Within r2SCAN+rVV10, the (102) surface plane of tetragonal cadmium beryllium selenide (Cd₃BeSe₄) in I4̄2m is found to have a surface energy per unit area of 0.50 J/m^2.

the hexagonal Lu₂CTe(101̄2) surface in P6₃/mmc was studied in r2SCAN+rVV10, where its surface energy per unit area equals 1.23 J/m^2.